Simulation summary

Task: estimate the PBEsol result for Zr2NiAuIn in Cmmm.
Answer: theoretical energy gap 0.00 eV

Task: estimate the LDA+SOC result for theta-Ni2Si (at 10 GPa).
Answer: theoretical energy gap 0.00 eV
Experiment gives Ni2Si (Pnma) at ambient pressure a band gap of 0 eV (metallic, no gap).

Task: estimate the rev-vdW-DF2 result for LuZn3PAs2 in P-6m2 (+1% uniaxial strain along [0001]).
Answer: theoretical energy gap 0.37 eV

Q: What does PBE give for RhCu2Al6 in C2/m?
A: The theoretical energy gap is 0.00 eV.

Task: estimate the r²SCAN result for rock-salt LaN.
Answer: theoretical energy gap 0.23 eV

Task: estimate the PBE result for Si in I-43m.
Answer: theoretical energy gap 1.34 eV
When Si (cubic, Fd-3m) is measured, the band gap is 1.12 eV (298 K).

Q: What does r2SCAN0 give for CaIrS2O in Cmcm?
A: The theoretical energy gap is 0.00 eV.

Q: What does PBEsol give for Y4Sc3InN8 in P2/m (-2% uniaxial strain along [001])?
A: The theoretical energy gap is 0.29 eV.

Task: estimate the HSE06@PBE result for GaAlSb2 in R3m.
Answer: theoretical energy gap 0.63 eV

Task: estimate the GFN1-xTB (tight binding) result for 8H-SiC in P6_3mc (started as P63mc (form 1)).
Answer: theoretical energy gap 2.16 eV
Experiment gives SiC (P63mc) a band gap of 2.86 eV (8H, indirect, exciton gap).

Task: estimate the revPBE result for Sr2HfSnO6 in P4/mmm (at 1.5 GPa).
Answer: theoretical energy gap 2.60 eV

Task: estimate the HSE06@PBE result for W2MoO9 in Cmmm.
Answer: theoretical energy gap 1.88 eV